Computed values

potassium triniobate [Cmcm], W-for-Nb substitution (W_Nb), 8f position, fractional coordinates 0, 0.37, 0.06, synthesis conditions most favouring the defect by r2SCAN with HSE06 band edges (remark: further charges may be stable) → formation energy with Fermi level at valence band top (charge +1) -3.42 eV
scheelite-type hafnium germanate, Tb-for-Hf substitution (Tb_Hf), under the most favorable growth conditions for the defect by r2SCAN with HSE06 band edges → formation energy with Fermi level at valence band top (charge 0) 1.93 eV, formation energy with Fermi level at valence band top (charge -1) 2.86 eV
RbZn2HP2O8 [P-1], H self-interstitial (H_i), under the most favorable growth conditions for the defect by r2SCAN with HSE06 band edges → formation energy with Fermi level at valence band top (charge -1) 5.40 eV
BeMgSe2 [I-42d], Mn-for-Mg substitution (Mn_Mg), under the most favorable growth conditions for the defect by r2SCAN with HSE06 band edges → formation energy with Fermi level at valence band top (charge +2) 0.30 eV, formation energy with Fermi level at valence band top (charge +1) -0.28 eV, formation energy with Fermi level at valence band top (charge 0) 0.01 eV
MgBe2S3 [Cc], interstitial Mg, in the growth that favours it most by r2SCAN with HSE06 band edges (remark: further charges may be stable) → formation energy with Fermi level at valence band top (charge +2) -2.01 eV, formation energy with Fermi level at valence band top (charge +1) 1.12 eV, formation energy with Fermi level at valence band top (charge 0) 4.27 eV
3R-cuprous aluminate, Mn-for-Cu substitution (Mn_Cu), under the most favorable growth conditions for the defect by r2SCAN with HSE06 band edges → formation energy with Fermi level at valence band top (charge +1) 0.40 eV
fergusonite lutetium niobate, Ti-for-Nb substitution (Ti_Nb), under the most favorable growth conditions for the defect by r2SCAN with HSE06 band edges → formation energy with Fermi level at valence band top (charge +1) 0.97 eV, formation energy with Fermi level at valence band top (charge 0) 1.64 eV, formation energy with Fermi level at valence band top (charge -1) 2.60 eV
ordered Hf0.5Ti0.5O2 [P-1], Al-for-Ti substitution (Al_Ti), under the most favorable growth conditions for the defect by r2SCAN with HSE06 band edges (remark: further charges may be stable) → formation energy with Fermi level at valence band top (charge +1) 0.90 eV